Calculated properties

When VGe2 on top of AlN(000-1) is calculated with r²SCAN with HSE06 band edges (remark: this method failed its lab check), the electron Schottky barrier is 2.50 eV and the hole Schottky barrier is 3.11 eV.
We ran r²SCAN with HSE06 band edges on TiGa3 on top of 3C-SiC(110) (remark: this method failed its lab check) and found that its electron Schottky barrier is 0.46 eV and its hole Schottky barrier is 1.77 eV.
We ran HSE06 + spin-orbit coupling on an Al0.25Ga0.75As0.125Sb0.875/In0.8125Ga0.1875As0.625Sb0.375 heterostructure grown on GaSb(001) and found that its barrier height for electrons going from Al0.25Ga0.75As0.125Sb0.875 to In0.8125Ga0.1875As0.625Sb0.375 is -0.769 eV, its barrier height for holes going from Al0.25Ga0.75As0.125Sb0.875 to In0.8125Ga0.1875As0.625Sb0.375 is 0.093 eV, its calculated energy gap of Al0.25Ga0.75As0.125Sb0.875 is 0.796 eV and its calculated energy gap of In0.8125Ga0.1875As0.625Sb0.375 is 0.120 eV.
When Rh(001) deposited on BaO-terminated BaTiO3(001) is calculated with r²SCAN+rVV10 (remark: the interface didn't stay intact; this method failed a lab check: a work of adhesion's change between two substrates), the work of separation is 1.01 J/m2, the work of adhesion W_ad (at most 2γ_metal) is 1.01 J/m2 and the angle of contact is 132 °.
We ran dielectric-dependent PBE0 on a film of B2Si2O7 on GaN (remark: a learned potential made the glass) and found that its calculated insulator bandgap E_g is 10.426 eV.
We ran r²SCAN+rVV10 on Fm-3m InTe(111) on P63/m Sr3GaN3(0001) and found that its shortest film–substrate distance is 2.18 Å and its interface dipole is 1.64 eV.
When LiZn(111) (Fd-3m) on AlTaO4(010) (Pbcn) is calculated with r²SCAN+rVV10 with HSE06 band edges (remark: this method failed a lab check: a barrier's change between two metals on one substrate), the electron Schottky barrier is 0.62 eV and the hole Schottky barrier is 4.36 eV.
We ran r²SCAN on As_N at the AlN/GaN(0001) interface (2D concentration of 0.71×10¹⁴ atoms per cm²) and found that its energy of segregation to the interface from within GaN is 0.00 eV, its energy of segregation to the interface from within AlN is -1.44 eV and its shift of the VBO and CBO (AlN − GaN) is -0.06 eV.